Simulation summary

At the r2SCAN level, an Er_Ta center in B-Ta2O5 shows a non-4f unpaired-electron count for net charge 0 of 0.0, a non-4f unpaired-electron count for net charge -1 of 1 and a non-4f unpaired-electron count for net charge -2 of 0.0.
According to r2SCAN, a Gd_C center in 4H-SiC (on the 2a site with 4 Si neighbours at a mean 1.89 Å) has a non-4f unpaired-electron count for net charge -1 of 0.0.
According to r2SCAN, B on Dy's site in Dy2O3 (Ia-3) (on the 8a site with 6 O neighbours at a mean 2.28 Å) has a non-4f unpaired-electron count for net charge +4 of 0.0, a non-4f unpaired-electron count for net charge +3 of 1, a non-4f unpaired-electron count for net charge +2 of 0.0, a non-4f unpaired-electron count for net charge +1 of 1, a non-4f unpaired-electron count for net charge 0 of 0.0 and a non-4f unpaired-electron count for net charge -1 of 1.